Calculated properties

Si2H6* → 2 SiH3* over the (111) face of C54-structured TiSi2, Si-terminated and bearing 1.7 C6H6 per nm², 1.82 nm² cell
functional: r²SCAN+rVV10//rev-vdW-DF2
remark: the same calculation in rev-vdW-DF2 missed its lab check on clean surfaces' barriers; an adsorbed state may be short-lived; it may split as it lands; the saddle is mainly another motion than the bond's breaking; further bonds break past the saddle
activation energy from the adsorbed reactant: 0.12 eV

reaction Mo((CH3)3CN)2Cl2* → Mo((CH3)3CN)Cl2* + (CH3)3CN* on Mo(110) precovered with 5.7 CH3 per nm², 1.75 nm² cell
functional: optB88-vdW//rev-vdW-DF2
remark: the same calculation in rev-vdW-DF2 missed its lab check on clean surfaces' barriers; a ligand has nearly left the adsorbed molecule; the barrier may be too high, as the path starts above the reactants' lowest state
activation energy from the adsorbed reactant: 0.93 eV

reaction Al(CH3)* → Al* + CH3* on Al/Ir-terminated IrAl(110) precovered with 9.8 Al per nm², 1.02 nm² cell
functional: RPBE//rev-vdW-DF2
remark: an adsorbed state may be short-lived; the search may have missed a lower arrangement of the layer
activation energy from the adsorbed reactant: 0.42 eV

transfer of one hydrogen atom from CH3CH(CH3)OH* to the surface, leaving CH3CH(CH3)O*, on Ir(111) initially covered with 1.9 Cp rings/nm², 1.61 nm² cell
functional: optB88-vdW//rev-vdW-DF2
remark: the same calculation in rev-vdW-DF2 missed its lab check on clean surfaces' barriers; the layer has a lower arrangement that the search missed
activation energy from the adsorbed reactant: 0.60 eV

elementary step Al(CH3)* → CH3* + Al* on an Al-terminated Ni2Al3(10-11) slab
functional: optB88-vdW//rev-vdW-DF2
remark: the same calculation in rev-vdW-DF2 missed its lab check; the barrier may be too low, as DFT didn't follow the whole path
activation energy from the adsorbed reactant: 0.76 eV

the reaction AlH2(iPr-amd)* → AlH2* + iPr-amd* on Al/Cu-terminated θ-CuAl2(101), iPr-amd: N,N'-diisopropylacetamidinate
functional: r²SCAN+rVV10//rev-vdW-DF2
remark: the same calculation in rev-vdW-DF2 missed its lab check
activation energy from the adsorbed reactant: 1.15 eV
transition-state level on the energy profile, with the gas-phase reactant as zero: -0.65 eV

reaction Rh(cod)(Cp)* → Rh(Cp)* + cod* on Rh(100), cod: 1,5-cyclooctadiene
functional: r²SCAN+rVV10//rev-vdW-DF2
remark: the same calculation in rev-vdW-DF2 missed its lab check; a much lower path may exist; DFT didn't follow the whole path
activation energy from the adsorbed reactant: 2.16 eV
transition-state level on the energy profile, with the gas-phase reactant as zero: -0.24 eV

reaction Ni(iPr-amd)2* → Ni(CH3CH(CH3)NC(CH2)NCH(CH3)CH3)(iPr-amd)* + H* on Ni/Si-terminated NiSi(111) precovered with 3.9 Cl per nm², 1.54 nm² cell, iPr-amd: N,N'-diisopropylacetamidinate
functional: optB88-vdW//rev-vdW-DF2
remark: the same calculation in rev-vdW-DF2 missed its lab check on clean surfaces' barriers; the surface itself rearranges; the layer rearranges into a higher form than its reference, and a lower one may exist; an adsorbed state may be short-lived; the saddle has no imaginary mode on a rigid slab; the search may have missed a lower arrangement of the layer
activation energy from the adsorbed reactant: 1.50 eV